Computed values

According to PBEsol on HSE06 geometries, nitrogen at the oxygen position next to a hydrogen interstitial defect (N_O–H_i) in monoclinic ZrO2 (charge -1, spin 1/2, on the O site with 3 Zr at a mean 2.09 Å, about C1 symmetry, nucleus: Zr with 7 O at 2.03 to 2.28 Å, 3.35 Å from the atom with the most spin) (remark: hardly checked against measurements for such a metal; this charge is never the stable one; much of the isotropic part may be the PAW potential's error; the isotropic part is numerically unsure by about 3 MHz; the orbital term is left out, and may be large; the isotropic part lacks core polarization) has an isotropic component of the ⁹¹Zr hyperfine tensor of 7.78 MHz.